Simulation summary

1. TaTi3P4 (C2): DFT-LDA electronic density of states near the Fermi level (within about 0.2 eV) 0.961 states/eV per atom
2. TaPtSe3Te (Cm): HSE06+D3(BJ) electronic density of states near the Fermi level (within about 0.2 eV) 0.426 states/eV per atom
3. MnIn2SnO6 (R3), (10-10)-plane biaxial strain: +3%, cell clamped out of plane: DFT (PBEsol) electronic density of states near the Fermi level (within about 0.2 eV) 0.221 states/eV per atom, spin polarization near the Fermi level 94.33 %, largest single-site spin moment (m_max) 4.396 Bohr magnetons, E(ε) − E(0) 21.03 meV/atom, mean in-plane stress σ∥ (positive = tensile) 8.941 GPa
4. Ag3InSnBi (R3), shear strain of +4.5% between the [0001] and [1-100] directions: DFT (PBEsol) electronic density of states near the Fermi level (within about 0.2 eV) 0.358 states/eV per atom
5. Au2CuSnTe4 (I-42m): r2SCAN+SOC electronic density of states near the Fermi level (within about 0.2 eV) 0.427 states/eV per atom
6. Y2ZrP3 (P-3m1): LAK electronic density of states near the Fermi level (within about 0.2 eV) 0.261 states/eV per atom
7. Hf2SnO (Fdd2), at 8 GPa: hybrid DFT (HSE06) electronic density of states near the Fermi level (within about 0.2 eV) 0.169 states/eV per atom
8. TiRuFe2 (P4/mmm), same cell size and shape as VRuFe2: DFT (PBEsol) electronic density of states near the Fermi level (within about 0.2 eV) 1.229 states/eV per atom, average vF 3.256 10⁵ m/s, spin polarization near the Fermi level -24.46 %, largest single-site spin moment (m_max) 1.273 Bohr magnetons, spin-orbit-induced magnetic anisotropy energy (positive for an easy axis) -0.058 meV/atom, Ku -0.791 MJ/m³